## Au2In [Cmc21]
DFT (PBEsol) results
remark: without LO-TO splitting
ω_max(Γ): 151 cm⁻¹

## NiNbGe [I4/mmm, #139]
DFT (PBEsol) results
remark: without LO-TO splitting
ω_max(Γ): 304 cm⁻¹